DFT results

With MACE-MPA-0 (machine-learned potential), we obtain for Sr3La4O9 [R3] an average volume per atom of 18.9 Å³/atom.
Calculations on rhombohedral BaIrRhCu [R3m, #160] with PET-OMat-S (machine-learned potential) yield an average volume per atom of 23.0 Å³/atom.